At the r2SCAN+rVV10//rev-vdW-DF2 level, the Mo(HF)NF4 adsorbate on the mixed molybdenum/nitrogen termination of beta-Mo2N(001) (remark: the same calculation in rev-vdW-DF2 missed its lab check; may include the slab's own magnetism; some starts fell apart, so it may be short-lived) shows an E_f (vs. Mo(s), HF(g), NH3(g), H2(g)) of -5.25 eV. At the ωB97M-V/SMD//B3LYP-D4 level, the second intermediate in the aqueous cleavage of the Si-O bond of Si(OSiH3)F2-OSiH3 (a cluster model of SiO2) by F⁻ with NH4⁺ (3 further explicit waters, etchant at 1 mol/L, its parts already together, associative path; at this point: adduct) shows a Wiberg bond index (WBI) for the Si-O bond to the departing group of 0.54, a central Si atomic charge (IAO) of 1.92 e and an IAO charge on the leaving O of -1.01 e. At the GGA-PBEsol level, an anatase cell of 8 TiO2 units with aluminum replacing 2 of the titanium atoms and 2 H in the interstices (lowest-energy config. found, stress σ = 0, s.g. P21) (remark: not checked against measurements) shows an ω_min of the optical phonons at Γ (26-atom cell, nonanalytic term excluded) of 73 cm⁻¹ and a frequency of the hardest optical Γ mode in the 26-atom cell with no LO-TO correction of 3001 cm⁻¹. At the r2SCAN + T-matrix and Boltzmann transport level, interstitial H in β-Ga2O3 in C2/m (charge +1, no free-carrier scattering, 1e20 defects/cm³) (remark: this method missed its lab check on dopants that give free carriers; the defect's scattering is probably a little low; the longest shear waves are probably too slow) shows a mode-averaged phonon-defect scattering rate at 1 THz with only the interatomic force constants (IFCs) perturbed of 0.071 ns⁻¹. According to ωB97M-V//ωB97X-D3(BJ), the homogeneous gas reaction SiH3CH3 + SiH2 → CH3SiH2SiH3 (bond insertion) (remark: this method missed its lab check on activation energies) has a 298 K activation enthalpy for the singlet channel measured from the separated-reactant asymptote of -53.1 kJ mol⁻¹. At the ωB97M-V//ωB97X-D3(BJ) level, loss of I⁺ from gas-phase CBrI⁺ leaving neutral CBr (remark: not checked against measurements) shows a 0 K dissociation energy of 3.78 eV. At the r2SCAN meta-GGA level, the N(Se)-Nb(W) complex in 2H-tungsten(IV) selenide (2H polytype, at the measured lattice, charge 0, Cs symmetry, atom: the defect's N, with 2 W and 1 Nb as neighbours) shows a largest principal self-force constant with all other atoms frozen of 18.4 eV/Å², a middle eigenvalue of the on-site force-constant matrix with all other atoms held fixed of 16.5 eV/Å² and a smallest eigenvalue of the on-site force-constant matrix with all other atoms held fixed of 15.6 eV/Å². At the r2SCAN+rVV10 level, the band of the bend of SiH bonded to three Si (2 modes per cell) at the reacting site after the step SiH3* → SiH* + H2(g) (at two bonded surface atoms (Si-SiH3 and Si-H)) on otherwise H-covered Si(110) (1.3 nm² cell) (remark: the product may have lower forms) shows a lowest harmonic normal-mode frequency within the band of 618 cm⁻¹ and a harmonic wavenumber of the highest mode in the band of 638 cm⁻¹. At the CCSD(T)//ωB97X-D3(BJ) level, the dissociative attachment of a free electron to GaH3 (gas phase, products GaH2⁻ and H) (remark: not checked against measurements) shows a thermochemical threshold at 0 K of 2.25 eV. At the r2SCAN+rVV10 on r2SCAN geometries level, one impact of a neutral 5 eV Cl atom on fluorinated monoclinic HfO2(-111) at a coverage of 18.3 F nm⁻² (incident along the normal, on a line that passes 1.14 Å from F 1.0 Å above the top and 1.30 Å from Hf 0.5 Å below the top, slab at 0 K) (remark: not checked against measurements; one trajectory, not a mean; too near zero to tell its sign) shows a total-energy difference, final state (relaxed slab, departed species at rest) minus initial state (undisturbed slab, free projectile) of 0.08 eV. At the HSE06 on r2SCAN geometries level, a Zn atom (bonded to 4 O at 1.92 to 2.04 Å) in amorphous In-Ga-Zn oxide (In:Ga:Zn = 1:1:2) (defect-free, quenched sample 1) (remark: such values missed their lab check; a learned potential made the glass) shows a ⁶⁷Zn C_Q of -16.0 MHz. At the harmonic transition-state theory on rev-vdW-DF2 level, the surface reaction CH3I* → CH3* + I* on the Si-terminated MnP-type RhSi(011) surface (axes b < a < c) (remark: this method missed its lab check on barriers) shows a lg(k_fwd/s⁻¹) at 200 °C of 6.4, a lg(k_fwd/s⁻¹) at 300 °C of 7.4, a lg(k_fwd/s⁻¹) at 400 °C of 8.1, a log10 of the backward rate constant in site⁻¹ s⁻¹ at 300 °C and unit coverages of -6.2 and a common logarithm of the reaction probability per molecule striking the surface from the gas at 300 °C of -2.0. At the HSE06 (relaxed in HSE06) level, chlorine substituting for oxygen in amorphous InGaZnO4 (O site originally coordinated by two Ga at 1.83 and 1.85 Å and one Zn at 1.96 Å) (remark: a learned potential made the glass; not checked against measurements; one site in one model; the ion has left its site, so it's more like an interstitial near a neutral vacancy) shows a charge-state transition level (+1/-1) under the CBM of -0.72 eV. According to HISS, two H trapped at one O vacancy in amorphous In–Ga–Zn–O with an In:Ga:Zn cation ratio of 1:1:4 (site mean) (remark: a learned potential made the glass; not checked against measurements) has an energy of reaction per H for incorporation of H from H2 gas into the vacancy, q = 0 before and 0 after filling, EF at CBM (negative = exothermic) of -0.08 eV and an energy of reaction per H for incorporation of H from H2 gas into the vacancy, q = +2 before and 0 after filling, EF at CBM (negative = exothermic) of -0.57 eV. At the r2SCAN-D4//ωB97X-D3(BJ) level, the gas-phase dissociative ionization e⁻ + LaCl3(NCMe) → LaCl2(NCMe) + Cl⁺ + 2 e⁻ (NCMe: acetonitrile) (remark: not checked against measurements) shows a thermochemical threshold at 0 K of 17.93 eV. According to r2SCAN+rVV10, one H2O molecule in glassy phosphosilicate network of composition Si32P4O74 with 0.125 P atoms per Si (at the TS, bottleneck of one cell, ring = 8 Si + 8 O, d(bottleneck center–nearest atom) = 1.46 Å in the unperturbed host, guest–host d_min = 1.56 Å for H···O) (remark: the glass is a bond-switching model; a lower path may be missing) has an ω_harm of the guest (7th highest mode, fixed host) of 520 cm⁻¹ and an ω_harm of the guest (8th highest mode, fixed host) of 390 cm⁻¹.